According to r²SCAN, a bromine substitutional on selenium in BiY₈Te₄Se₃ (space group R3̄m) (substitution level 1/6) has a unit-cell parameter a of 8.545 Å, a c-axis lattice parameter of 21.07 Å, a mean dopant–neighbour distance over the 6 closest atoms of 3.128 Å and a lattice volume change on a per-atom basis of 0.643 %.

According to r²SCAN, a tin substitutional on palladium in cubic palladium diselenide (substitution level 1/8) has a unit-cell parameter a of 6.322 Å, a mean dopant–neighbour distance over the 6 closest atoms of 2.857 Å and a lattice volume change on a per-atom basis of 4.170 %.

According to r²SCAN, Mg substituting for Ti (site 1 of 2) in Ti2Si2MoC5 (space group P3m1) (1 in 8) has a unit-cell parameter a of 3.191 Å, a c-axis lattice parameter of 13.67 Å, a mean dopant–neighbour distance over the 4 closest atoms of 2.175 Å and a lattice volume change on a per-atom basis of 0.718 %.

At the r²SCAN level, Hf₅Ge₃ (space group P6₃/mcm) shows a unit-cell parameter a of 7.958 Å and a c-axis lattice parameter of 5.531 Å. When Hf5Ge3 (P63/mcm) is measured, a = 7.941, c = 5.542 Å (D8_8).

According to PBEsol, CrWNbN₃ (space group Cm) has a unit-cell parameter a of 5.015 Å, a b lattice parameter of 2.862 Å and a c-axis lattice parameter of 8.344 Å.

According to r²SCAN, Co substituting for Cu in LaCu2Zn2 (space group I4/mmm) (1 in 10) has a unit-cell parameter a of 4.108 Å, a c-axis lattice parameter of 10.63 Å, a mean dopant–neighbour distance over the 5 closest atoms of 2.481 Å and a lattice volume change on a per-atom basis of -0.905 %.

According to r²SCAN, Ag₆BaP₂ (space group P4/mmm) has a unit-cell parameter a of 4.336 Å and a c-axis lattice parameter of 9.690 Å.

At the r²SCAN level, ZnCdMg₂O₄ (space group P4/mmm) shows a unit-cell parameter a of 4.392 Å and a c-axis lattice parameter of 8.754 Å.

According to r²SCAN, Al₅NiSc₃ (space group P31m) has a unit-cell parameter a of 6.690 Å and a c-axis lattice parameter of 4.077 Å.

According to r²SCAN, a gallium substitutional on silicon (site 7 of 12) in SnSi₆ (space group R3m) (2.08% Ga-doped) has a unit-cell parameter a of 3.953 Å, a c-axis lattice parameter of 68.44 Å, a mean dopant–neighbour distance over the 4 closest atoms of 2.402 Å and a lattice volume change on a per-atom basis of 0.081 %.

At the r²SCAN level, a sheet of Zr2Se3Te shows a unit-cell parameter a of 6.694 Å, a b lattice parameter of 7.735 Å and a distance between the outermost atomic planes of 3.381 Å.

According to r²SCAN, TiNb₂HfO₈ (space group Imm2) has a unit-cell parameter a of 6.741 Å, a b lattice parameter of 6.741 Å, a c-axis lattice parameter of 6.175 Å, a ρ_calc of 6.393 g/cm^3, a ⟨d_NN⟩ of 2.018 Å and a smallest interatomic separation of 1.999 Å.

At the HSE06 level, Hg₂SnCdSe₄ (space group Pmn2₁) shows a unit-cell parameter a of 8.769 Å, a b lattice parameter of 7.570 Å, a c-axis lattice parameter of 7.547 Å, a ρ_calc of 6.286 g/cm^3, a ⟨d_NN⟩ of 2.686 Å and a smallest interatomic separation of 2.652 Å.

According to r2SCAN+rVV10, a tellurium substitutional on selenium (site 2 of 5) in Sn₂Zr₂S₃Se₅ (space group P3m1) (substitution level 1/20) has a unit-cell parameter a of 3.763 Å, a mean dopant–neighbour distance over the 3 closest atoms of 2.891 Å and a lattice volume change on a per-atom basis of 0.968 %.

According to HSE06, Bi₂Ca₂Ba₂S (space group Fmmm) has a unit-cell parameter a of 5.290 Å, a c-axis lattice parameter of 18.25 Å, a ρ_calc of 5.234 g/cm^3, a ⟨d_NN⟩ of 3.039 Å and a mean nearest-neighbor distance d_NN(Ba) of 3.149 Å.

According to PBEsol, a boron substitutional on germanium (site 2 of 8) in Ge₈S₃SeTe₄ (space group P1) (substitution level 1/16) has a unit-cell parameter a of 3.956 Å, a b lattice parameter of 8.995 Å, a c-axis lattice parameter of 11.04 Å, a mean dopant–neighbour distance over the 6 closest atoms of 2.898 Å and a lattice volume change on a per-atom basis of -1.254 %.